r2SCAN on HSE06 geometries predicts that La on Zr's site next to a vacancy of O in monoclinic ZrO2 (space group P21/c) (charge -2, spin 1/2, on the O site with 3 Zr at a mean 2.09 Å, about C1 symmetry, nucleus: Zr with 6 O at 2.05 to 2.35 Å, 3.31 Å from the atom with the most spin) (remark: hardly checked against measurements for such a metal; much of the isotropic part may be the PAW potential's error; the isotropic part is numerically unsure by about 3 MHz; the orbital term is left out, and may be large; the isotropic part lacks core polarization; in a test radical the isotropic part was over 25% off the all-electron value) has a ⁹¹Zr Fermi contact term A_iso of 8.72 MHz. PBEsol on HSE06 geometries predicts that F incorporated on the O sublattice next to F incorporated on the O sublattice (F_O–F_O) in hafnium zirconate (space group Pc) (polar orthorhombic phase, Hf and Zr in alternate (001) planes, charge +1, spin 1/2, on the O site with 1 Hf and 2 Zr at a mean 2.11 Å and the O site with 2 Hf and 1 Zr at a mean 2.11 Å, about C1 symmetry, nucleus: Zr with 7 O at 2.03 to 2.30 Å, 3.47 Å from the atom with the most spin) (remark: hardly checked against measurements for such a metal; this charge is never the stable one; much of the isotropic part may be the PAW potential's error; the isotropic part is numerically unsure by about 3 MHz; the orbital term is left out, and may be large; the isotropic part lacks core polarization) has a ⁹¹Zr Fermi contact term A_iso of -4.54 MHz.